We ran r²SCAN+U on CrO2 [Pbcn] and found that its largest atomic moment is 1.97 μB, its magnetisation is 0.83 T, its size of the spin polarisation at Fermi level is 100 % and its lead of parallel spins over the best other order is 73 meV per magnetic atom. Experiment gives CrO2 (rutile, P42/mnm) a saturation magnetisation of 0.647 T (293 K). We ran PBEsol on Co2PdPtGe2 [Amm2] and found that its bulk modulus is 194 GPa. We ran r²SCAN on hexagonal BaGe₂NbN₅ [P6₃/mmc] (no spin) and found that its energy of formation is -0.57 eV/atom. When rhombohedral ReTiBiKO₆ [R3m] is calculated with HSE06, the energy of formation is -1.92 eV/atom. We ran r²SCAN on orthorhombic dinickel boride [Cmce] and found that its energy of formation is -0.23 eV/atom. In experiments on Ni2B (tetragonal, I4/mcm), the formation enthalpy is -63.8 kJ/mol (298 K). We ran r²SCAN on orthorhombic ZnBa₂As₂ [Ibam] and found that its energy of formation is -1.17 eV/atom. We ran HSE06 on monoclinic FeMnF₅ [C2/c] and found that its energy of formation is -2.77 eV/atom. When the (20-3) surface of V2Fe2C3 [C2/m] is calculated with r²SCAN, the surface energy is 1.56 J/m2. When monoclinic Mn₅C₂ [C2/c] is calculated with r²SCAN, the energy of formation is 0.00 eV/atom. When tetragonal Mn₂Ti₃H₂ [I4/mmm] is calculated with r²SCAN, the shear modulus is 60 GPa and the Young's modulus is 141 GPa. When monoclinic SnInNb₂ [Cm] is calculated with r²SCAN, the volume is 21.5 Å³/atom. When triclinic Co₂B₂O₃Se₃ [P1] is calculated with r²SCAN+rVV10, the density is 4.93 g/cm³, the energy above competing phases is 71 meV/atom, the cohesive energy is 5.32 eV/atom and the states at Fermi level is 0.20 per eV per atom. When monoclinic NbAl₃O₆ [C2/c] (no spin) is calculated with r²SCAN, the energy of formation is -3.07 eV/atom. When orthorhombic Cu₃SF [Pbcm] is calculated with HSE06+D3, the energy of formation is -0.59 eV/atom. When Ba3Ca2O5 [P4] is calculated with r²SCAN, the net moment is 0.00 μB/atom. We ran r²SCAN+U on monoclinic La₂O₈N₄ [C2/m] and found that its density is 3.71 g/cm³.